Computed values

Calculations on substitutional Se on the Cl site (SeCl) in Ba₃SiCl₂ (Immm) (substituted fraction x = 1/10) with DFT-HSE06 yield a computed maximum bandgap in the neighbourhood of the Fermi energy of 0.217 eV and a computed energy of the lowest unoccupied state relative to the highest occupied state of 0.000 eV. With DD-PBE0, we obtain for a neutral O vacancy (site 6 of 6) in Mg2Al3GaO8 (Cm) (56-atom cell) a computed maximum bandgap in the neighbourhood of the Fermi energy of 4.830 eV and a computed energy of the lowest unoccupied state relative to the highest occupied state of 4.830 eV. Calculations on Ru₃B(110) surface (Cmcm) (13.3 Å slab) with PET-OMAD-S (machine-learned potential) yield a specific surface energy of 3.54 J/m². With BLYP, we obtain for Ni₄Mg₂C(001) surface (I4₁/amd) (16.8 Å slab) an electronic density of states near the Fermi level (within about 0.2 eV) of 0.636 states/eV per atom. With r2SCAN+SOC, we obtain for substitutional Hg on the Al site (Hg_Al) (site 2 of 2) in D022 vanadium trialuminide (substituted fraction x = 1/27) an electronic density of states near the Fermi level (within about 0.4 eV) of 0.308 states/eV per atom. Calculations on Hg₂Ag₄Ge₂PS₇ (Cm) (well-separated dopants) with OFR2 (remark: doubtful: it includes the strain energy of another functional's geometry) yield an E_int of the pair (< 0 for attraction) of -0.014 eV. With DFT-PBEsol, we obtain for In₆PSb₅(110) surface (C2/m) (7.9 Å slab) an electron affinity χ of 4.06 eV. Calculations on a neutral Te-on-S antisite (TeS) (site 2 of 2) in Cd₆S₂SeTe₃ (P3m1) (36-atom supercell) with B3LYP yield a computed maximum bandgap in the neighbourhood of the Fermi energy of 1.310 eV and a computed energy of the lowest unoccupied state relative to the highest occupied state of 1.310 eV. With PBEsol+DMFT, we obtain for NiPt₆Co₂(010) surface (Fmmm) (11.2 Å slab) a computed band gap of 0.00 eV. Calculations on substitutional Te on the I site (TeI) (next to 3 K, 2 Na and 1 Tl) in TlNaK₂I₄ (P2/m) (substituted fraction x = 1/16) with EV93 yield a net magnetic moment of the simulation cell (spin only) of 1.022 Bohr magnetons and a maximum local spin moment of 0.327 Bohr magnetons. With DFT-r2SCAN, we obtain for AlWO₄(010) surface (Cmmm) (10.0 Å slab) an electronic density of states near the Fermi level (within about 0.2 eV) of 0.322 states/eV per atom. With DFT-r2SCAN, we obtain for NbZr₂Hf₂N₅(010) surface (Imm2) (6.8 Å slab) an electron work function of 2.16 eV. With DFT-r2SCAN, we obtain for ZrPd6Au2 (C2/m) an electronic density of states near the Fermi level (within about 0.2 eV) of 0.375 states/eV per atom. With r2SCAN+SOC, we obtain for Sn₂Ga₂In₃(100) surface (C2/m) (10.2 Å slab) (remark: doubtful) an electron work function of 3.98 eV. Calculations on Nb3Au (Pm-3n) with N12-SX yield a computed band gap of 0.00 eV. Experimentally, Nb3Au (Pm-3n) has a band gap of 0 eV (A15, a metal, no gap). Calculations on MgPbBaF₆ (Cmcm) with DFT-PBEsol yield a me* of 0.78 m_0. With GAM, we obtain for Au3In3S3TeSe2 (Cm) (remark: doubtful: this method may have relaxed the cell to another structure than the given one) an electronic density of states near the Fermi level (within about 0.4 eV) of 0.256 states/eV per atom and an E_mix (ref. AuInSTe and AuInSSe, both R3m) of -1.988 meV/atom. Calculations on the (010) surface plane of discandium trisulfide (Sc₂S₃) (C2/c) (5.4 Å slab) with N12 yield an ionization energy of 5.48 eV. Calculations on Y3CTe (Cmcm) with r2SCAN+SOC yield a computed band gap of 0.00 eV. Calculations on Cd₄Ba₂Li₄SiGe₃ (Cm) with OFR2 (remark: doubtful: it includes the strain energy of another functional's geometry) yield an enthalpy of formation of -0.42 eV/atom. With DFT-PBEsol, we obtain for Ag₂BaTe₂ (Pnma) an enthalpy of formation of -0.78 eV/atom. With DFT-r2SCAN, we obtain for Sn substituting for P in SrPS3 (P21/c) (12.5% Sn) a net magnetic moment of the simulation cell (spin only) of 1 Bohr magnetons and a maximum local spin moment of 0.104 Bohr magnetons. Calculations on the (110) surface of IrRhZnGa (F-43m) (8.5 Å film) with rev-vdW-DF2 (remark: doubtful) yield an electronic density of states near the Fermi level (within about 0.2 eV) of 0.556 states/eV per atom. With optB88-vdW, we obtain for Ga₄InNAs₄(010) surface (Cm) (5.9 Å slab) an electron affinity χ of 4.60 eV. With DFT-HSE06, we obtain for Ga₂In₄P₃As₃ (Pm) a computed maximum bandgap in the neighbourhood of the Fermi energy of 0.887 eV and a computed energy of the lowest unoccupied state relative to the highest occupied state of 0.887 eV. With DFT (LDA), we obtain for AlInBP₃(112̄0) surface (P3m1) (9.3 Å slab) (remark: doubtful: it includes the strain energy of another functional's geometry) a specific surface energy of 0.54 J/m². Calculations on a neutral Al vacancy (site 1 of 2) in BaAl2S4 (P4/nbm) (28-atom cell) with PBE0-1/3 yield a computed energy of the lowest unoccupied state relative to the highest occupied state of 2.145 eV, a net magnetic moment of the simulation cell (spin only) of 1 Bohr magnetons and a maximum local spin moment of 0.326 Bohr magnetons. Calculations on a neutral Ta vacancy (site 3 of 3) in Ta5As2P3 (P-6m2) (30-atom cell, from the pure elements) with PET-MAD-S 1.6 (machine-learned potential) yield a ΔEf of 2.32 eV. Calculations on Fe3AlGe (R-3m) with DFT-PBEsol yield an average volume per atom of 12.8 Å^3/atom. Calculations on Ga₄Sc₂La (Immm) with DFT-r2SCAN yield an electronic density of states near the Fermi level (within about 0.2 eV) of 0.524 states/eV per atom. Calculations on a (101̄0)-cut slab of SnSc₂MgO₆ (~9 Å thick, indexed on the ordered crystal's axes) with SOGGA yield a computed band gap of 1.33 eV. Calculations on Ni₈Zr (I4/mmm) with N12 (remark: doubtful: it includes the strain energy of another functional's geometry) yield an enthalpy of formation of -0.18 eV/atom.